First-principles data

With DFT (PBE), we obtain for Ga3InO6 (space group Cm) ((010)-plane biaxial strain: -1%) a lattice constant a of 12.67 Å, a lattice constant b of 3.194 Å, a lattice constant c of 5.944 Å, a density of 5.950 g/cm³, a mean distance to the nearest neighbour of 1.901 Å and a shortest distance from Ga to its first shell of neighbours of 1.836 Å.
Calculations on W3TaS8 (space group Pmm2) (at 2 GPa) with r²SCAN+D3(BJ) yield a lattice constant a of 3.193 Å, a lattice constant b of 11.97 Å, a lattice constant c of 5.535 Å, a density of 7.764 g/cm³, a mean distance to the nearest neighbour of 2.406 Å and a shortest distance from S to its first shell of neighbours of 2.402 Å.
Calculations on Zn2SeTe (space group P3m1) ((11-20)-plane biaxial strain: -1.5%) with DFT (PBEsol) yield a lattice constant a of 4.094 Å, a lattice constant c of 6.682 Å, a density of 5.696 g/cm³, a mean distance to the nearest neighbour of 2.468 Å, a shortest distance from Zn to its first shell of neighbours of 2.420 Å and a longest distance from Zn to its first shell of neighbours of 2.601 Å.
With DFT (r2SCAN), we obtain for NaTl-type InLi a lattice constant a of 6.818 Å, a density of 5.104 g/cm³, a mean distance to the nearest neighbour of 2.952 Å and a shortest distance from In to another atom of 2.952 Å. When it is measured, a = 6.8 Å (B32) and the density is 5.158 g/cm³ (single crystal, 293 K).
With DFT (PBE), we obtain for AgInCr2O8 (space group I-4) (+0.8% biaxial strain in the (001) plane) (remark: doubtful) a lattice constant a of 4.999 Å, a lattice constant c of 11.50 Å, a density of 5.254 g/cm³, a mean distance to the nearest neighbour of 1.794 Å, a shortest distance from Ag to its first shell of neighbours of 2.448 Å and a longest distance from Ag to its first shell of neighbours of 2.498 Å.
Calculations on Sn2GeSiO8 (space group C2) (-0.5% biaxial strain in the (001) plane) with DFT (PBEsol) yield a lattice constant a of 7.005 Å, a lattice constant b of 6.993 Å, a lattice constant c of 7.684 Å, a density of 4.113 g/cm³, a mean distance to the nearest neighbour of 1.742 Å and a shortest distance from Si to its first shell of neighbours of 1.639 Å.
With rev-vdW-DF2, we obtain for ZnGeO2 (space group Cmc2_1) (at 1.5 GPa) a lattice constant a of 4.279 Å, a lattice constant b of 4.718 Å, a lattice constant c of 9.287 Å, a density of 6.023 g/cm³, a mean distance to the nearest neighbour of 1.909 Å and a shortest distance from Ge to its first shell of neighbours of 1.857 Å.
With DFT (PBEsol), we obtain for Nb3TaN4 (space group Imm2) ((001)-plane biaxial strain: -2.4%) a lattice constant a of 2.884 Å, a lattice constant b of 10.77 Å, a lattice constant c of 5.201 Å, a density of 10.60 g/cm³, a mean distance to the nearest neighbour of 2.159 Å and a shortest distance from Nb to its first shell of neighbours of 2.161 Å.
With DFT (PBE), we obtain for NiLiO6Cl (space group P312) a lattice constant a of 4.683 Å, a lattice constant c of 4.724 Å, a density of 3.648 g/cm³, a mean distance to the nearest neighbour of 1.768 Å, a shortest distance from Li to its first shell of neighbours of 2.222 Å and a longest distance from Li to its first shell of neighbours of 2.222 Å.
With DFT (PBE), we obtain for Sn2ZrBa3O9 (space group P4/mmm) ((001)-plane biaxial strain: +2.4%) a lattice constant a of 4.305 Å, a lattice constant c of 12.38 Å, a density of 6.405 g/cm³, a mean distance to the nearest neighbour of 2.277 Å, a shortest distance from Ba to its first shell of neighbours of 2.959 Å and a longest distance from Ba to its first shell of neighbours of 3.044 Å.
Calculations on MoNbGe2Si2 (space group Pm) ((001)-plane biaxial strain: -1.5%) with DFT (r2SCAN) yield a lattice constant a of 6.206 Å, a lattice constant b of 3.340 Å, a lattice constant c of 8.777 Å, a density of 7.125 g/cm³, a mean distance to the nearest neighbour of 2.539 Å and a shortest distance from Mo to its first shell of neighbours of 2.555 Å.
Calculations on Pb5CdTe6 (space group C2/m) (-2% uniaxial strain along [100]) with DFT (PBEsol) yield a lattice constant a of 7.641 Å, a lattice constant b of 13.58 Å, a lattice constant c of 7.887 Å, a density of 8.245 g/cm³, a mean distance to the nearest neighbour of 3.106 Å and a shortest distance from Cd to its first shell of neighbours of 3.053 Å.
Calculations on CoPdAgIn (space group F-43m) (at 4 GPa) with DFT (PBEsol) yield a lattice constant a of 6.223 Å, a density of 10.69 g/cm³ and a mean distance to the nearest neighbour of 2.695 Å.
Calculations on TaSiC2 (space group P63mc) with DFT (PBE) yield a lattice constant a of 3.224 Å, a lattice constant c of 11.06 Å, a density of 7.772 g/cm³ and a mean distance to the nearest neighbour of 1.970 Å.
With DFT (PBEsol), we obtain for ZnAu7 (space group P2/m) a lattice constant a of 4.922 Å, a lattice constant b of 2.920 Å, a lattice constant c of 9.460 Å, a density of 17.99 g/cm³, a mean distance to the nearest neighbour of 2.801 Å and a β of the conventional cell of 101.3 °.
With DFT (PBEsol), we obtain for Ni7Pd (space group P2/m) ((001)-plane biaxial strain: -1.5%) a lattice constant a of 4.242 Å, a lattice constant b of 2.479 Å, a lattice constant c of 8.321 Å, a density of 9.976 g/cm³, a mean distance to the nearest neighbour of 2.435 Å and a shortest distance from Pd to its first shell of neighbours of 2.457 Å.
With DFT (PBE), we obtain for wurtzite SiC ((0001)-plane biaxial strain: +1%) a lattice constant a of 3.123 Å, a lattice constant c of 5.065 Å, a density of 3.114 g/cm³, a mean distance to the nearest neighbour of 1.907 Å, a shortest distance from C to its first shell of neighbours of 1.907 Å and a longest distance from C to its first shell of neighbours of 1.909 Å. Measurements on unstrained SiC (2H wurtzite, P63mc) find a density of 3.2 g/cm³ (single crystal, X-ray density, X-ray diffraction). Measurements on unstrained SiC (α, wurtzite, P63mc) find a = 3.081, c = 5.039 Å.
Calculations on ZnSiN2 (space group P3m1) (at 6 GPa) with DFT (PBE) yield a lattice constant a of 3.041 Å, a lattice constant c of 5.214 Å, a density of 4.832 g/cm³, a mean distance to the nearest neighbour of 1.781 Å, a shortest distance from N to its first shell of neighbours of 1.654 Å and a longest distance from N to its first shell of neighbours of 2.075 Å.
With DFT (PBEsol), we obtain for Ni3PdGe4 (space group Pm) ((010)-plane biaxial strain: -2.4%) a lattice constant a of 5.327 Å, a lattice constant b of 3.565 Å, a lattice constant c of 5.726 Å, a density of 8.751 g/cm³, a mean distance to the nearest neighbour of 2.353 Å and a shortest distance from Ni to its first shell of neighbours of 2.289 Å.
With DFT (PBE), we obtain for NaYBi (space group I4/mmm) (-4.5% biaxial strain in the (001) plane) a lattice constant a of 4.287 Å, a lattice constant c of 17.94 Å, a density of 6.466 g/cm³, a mean distance to the nearest neighbour of 3.096 Å, a shortest distance from Bi to its first shell of neighbours of 3.128 Å and a longest distance from Bi to its first shell of neighbours of 3.300 Å.
With DFT (LDA), we obtain for Co7Sc4Ge6 (space group Im-3m) a lattice constant a of 7.660 Å, a density of 7.596 g/cm³, a mean distance to the nearest neighbour of 2.457 Å, a shortest distance from Ge to its first shell of neighbours of 2.376 Å and a longest distance from Ge to its first shell of neighbours of 2.424 Å. Measurements on Co7Sc4Ge6 (Im-3m) find a = 7.85 Å (U4Re7Si6 type).
Calculations on Sn4PbGeTe6 (space group C2/m) with DFT (r2SCAN) yield a lattice constant a of 23.19 Å, a lattice constant b of 4.478 Å, a lattice constant c of 7.795 Å, a density of 6.612 g/cm³, a mean distance to the nearest neighbour of 3.114 Å and a β of the conventional cell of 109.4 °.
With DFT (PBEsol), we obtain for Ta3Nb3Si2 (space group R32) a lattice constant a of 7.166 Å, a lattice constant c of 8.775 Å, a density of 11.21 g/cm³ and a mean distance to the nearest neighbour of 2.608 Å.
Calculations on ScZnTlC2 (space group P-4m2) (at 20 GPa) with DFT (PBE) yield a lattice constant a of 3.681 Å, a lattice constant c of 5.216 Å, a density of 7.957 g/cm³, a mean distance to the nearest neighbour of 2.191 Å, a shortest distance from C to its first shell of neighbours of 2.144 Å and a longest distance from C to its first shell of neighbours of 2.144 Å.